Simulation summary

| Compound | Space group | System | Functional | Remark | Result |
|---|---|---|---|---|---|
| NaNbSe2 | P63/mmc | mobile holes (h⁺) | HSE06 + spin-orbit coupling | - | Seebeck coefficient at 900 K and a carrier concentration of 1e+18 cm⁻³ 430 μV K⁻¹; Seebeck coefficient at 900 K and a carrier concentration of 1e+19 cm⁻³ 455 μV K⁻¹; Seebeck coefficient at 900 K and a carrier concentration of 1e+20 cm⁻³ 266 μV K⁻¹; Seebeck coefficient at 900 K and a carrier concentration of 1e+21 cm⁻³ 106 μV K⁻¹ |
| YSc3(BO3)4 | P-1 | n-type conduction | HSE06 + spin-orbit coupling | - | Seebeck coefficient at 900 K and a carrier concentration of 1e+18 cm⁻³ -764 μV K⁻¹; Seebeck coefficient at 900 K and a carrier concentration of 1e+19 cm⁻³ -566 μV K⁻¹; Seebeck coefficient at 900 K and a carrier concentration of 1e+20 cm⁻³ -369 μV K⁻¹; Seebeck coefficient at 900 K and a carrier concentration of 1e+21 cm⁻³ -183 μV K⁻¹ |
| Ba(ClO4)2·3H2O | P63/m | n-type conduction | HSE06 + spin-orbit coupling | - | Seebeck coefficient at 900 K and a carrier concentration of 1e+18 cm⁻³ -555 μV K⁻¹; Seebeck coefficient at 900 K and a carrier concentration of 1e+19 cm⁻³ -358 μV K⁻¹; Seebeck coefficient at 900 K and a carrier concentration of 1e+20 cm⁻³ -174 μV K⁻¹ |
| NH4VO2(SO4)·3H2O | P21 | mobile holes (h⁺) | r²SCAN + spin-orbit coupling | The holes are so heavy that they may hop rather than move in bands, which the calculation assumes | Seebeck coefficient at 900 K and a carrier concentration of 1e+18 cm⁻³ 873 μV K⁻¹; Seebeck coefficient at 900 K and a carrier concentration of 1e+19 cm⁻³ 675 μV K⁻¹; Seebeck coefficient at 900 K and a carrier concentration of 1e+20 cm⁻³ 476 μV K⁻¹; Seebeck coefficient at 900 K and a carrier concentration of 1e+21 cm⁻³ 278 μV K⁻¹ |
| CaAgScF6 | P42nm | n-type conduction | r²SCAN + spin-orbit coupling | - | Seebeck coefficient at 900 K and a carrier concentration of 1e+18 cm⁻³ -587 μV K⁻¹; Seebeck coefficient at 900 K and a carrier concentration of 1e+19 cm⁻³ -389 μV K⁻¹; Seebeck coefficient at 900 K and a carrier concentration of 1e+20 cm⁻³ -200 μV K⁻¹; Seebeck coefficient at 900 K and a carrier concentration of 1e+21 cm⁻³ -57 μV K⁻¹ |
| chalcopyrite AgAlS2 | I-42d | mobile holes (h⁺) | HSE06 + spin-orbit coupling | - | Seebeck coefficient at 900 K and a carrier concentration of 1e+18 cm⁻³ 821 μV K⁻¹; Seebeck coefficient at 900 K and a carrier concentration of 1e+19 cm⁻³ 623 μV K⁻¹; Seebeck coefficient at 900 K and a carrier concentration of 1e+20 cm⁻³ 424 μV K⁻¹; Seebeck coefficient at 900 K and a carrier concentration of 1e+21 cm⁻³ 223 μV K⁻¹ |
| BaAgAuGeSe4 | C2 | mobile holes (h⁺) | HSE06 + spin-orbit coupling | - | Seebeck coefficient at 900 K and a carrier concentration of 1e+18 cm⁻³ 469 μV K⁻¹; Seebeck coefficient at 900 K and a carrier concentration of 1e+19 cm⁻³ 317 μV K⁻¹; Seebeck coefficient at 900 K and a carrier concentration of 1e+20 cm⁻³ 139 μV K⁻¹ |
| Ba2SrHf2O7 | I4/mmm | holes | r²SCAN + spin-orbit coupling | - | Seebeck coefficient at 900 K and a carrier concentration of 1e+18 cm⁻³ 875 μV K⁻¹; Seebeck coefficient at 900 K and a carrier concentration of 1e+19 cm⁻³ 676 μV K⁻¹; Seebeck coefficient at 900 K and a carrier concentration of 1e+20 cm⁻³ 478 μV K⁻¹; Seebeck coefficient at 900 K and a carrier concentration of 1e+21 cm⁻³ 280 μV K⁻¹ |
| Sr3SbN | P63/mmc | mobile holes (h⁺) | r²SCAN + spin-orbit coupling | - | Seebeck coefficient at 900 K and a carrier concentration of 1e+18 cm⁻³ 523 μV K⁻¹; Seebeck coefficient at 900 K and a carrier concentration of 1e+19 cm⁻³ 331 μV K⁻¹; Seebeck coefficient at 900 K and a carrier concentration of 1e+20 cm⁻³ 167 μV K⁻¹; Seebeck coefficient at 900 K and a carrier concentration of 1e+21 cm⁻³ 80 μV K⁻¹ |
| NaTaN2 | R-3m | mobile holes (h⁺) | HSE06 + spin-orbit coupling | - | Seebeck coefficient at 900 K and a carrier concentration of 1e+18 cm⁻³ 665 μV K⁻¹; Seebeck coefficient at 900 K and a carrier concentration of 1e+19 cm⁻³ 468 μV K⁻¹; Seebeck coefficient at 900 K and a carrier concentration of 1e+20 cm⁻³ 281 μV K⁻¹; Seebeck coefficient at 900 K and a carrier concentration of 1e+21 cm⁻³ 148 μV K⁻¹ |
| SrSiTeO6 | P312 | mobile holes (h⁺) | HSE06 + spin-orbit coupling | The holes are so heavy that they may hop rather than move in bands, which the calculation assumes | Seebeck coefficient at 900 K and a carrier concentration of 1e+18 cm⁻³ 912 μV K⁻¹; Seebeck coefficient at 900 K and a carrier concentration of 1e+19 cm⁻³ 714 μV K⁻¹; Seebeck coefficient at 900 K and a carrier concentration of 1e+20 cm⁻³ 516 μV K⁻¹; Seebeck coefficient at 900 K and a carrier concentration of 1e+21 cm⁻³ 316 μV K⁻¹ |
| BaMoON2 | C2221 | n-type conduction | r²SCAN + spin-orbit coupling | The undoped crystal's own electrons and holes change the coefficient by 10 μV/K or more up to 10¹⁸ per cm³ at 900 K, and the second set's often at heavier doping and lower temperature too. Those values hang on the gap, and on giving electrons and holes the same relaxation time. r2SCAN usually makes a gap too narrow. HSE06 gives these bands a gap of 1.85 eV | Seebeck coefficient at 900 K and a carrier concentration of 1e+18 cm⁻³ -651 μV K⁻¹; Seebeck coefficient at 900 K and a carrier concentration of 1e+19 cm⁻³ -472 μV K⁻¹; Seebeck coefficient at 900 K and a carrier concentration of 1e+20 cm⁻³ -279 μV K⁻¹; Seebeck coefficient at 900 K and a carrier concentration of 1e+21 cm⁻³ -118 μV K⁻¹ |